DFT results

At the r2SCAN level, the 193Ir Mössbauer spectrum of Ba6IrCu (R-3) shows an iridium isomer shift referenced to metallic iridium of 3.16 mm/s, a quadrupole splitting (QS) at the Ir site of -0.04 mm/s, a V_zz at the Ir nucleus of -0.29 ×10²¹ V/m² and a η_Q(Ir) of 0.00.
At the r2SCAN level, the Mössbauer signal from 193Ir nuclei in double perovskite LiLa₂IrO₆ shows an iridium isomer shift referenced to metallic iridium of 0.07 mm/s, a quadrupole splitting (QS) at the Ir site of 3.58 mm/s, a V_zz at the Ir nucleus of 23.1 ×10²¹ V/m² and a η_Q(Ir) of 0.22.
At the r2SCAN level, the Mössbauer signal from 193Ir nuclei in orthorhombic AlIrO₄ (Cmmm) shows an iridium isomer shift referenced to metallic iridium of 0.07 mm/s, a quadrupole splitting (QS) at the Ir site of 2.87 mm/s, a V_zz at the Ir nucleus of 17.0 ×10²¹ V/m² and a η_Q(Ir) of 0.77.
At the r2SCAN level, the Mössbauer signal from 193Ir nuclei in hexagonal PrIr₃B₂ (P6/mmm) shows an iridium isomer shift referenced to metallic iridium of -0.03 mm/s, a quadrupole splitting (QS) at the Ir site of 1.75 mm/s, a V_zz at the Ir nucleus of 11.1 ×10²¹ V/m² and a η_Q(Ir) of 0.41.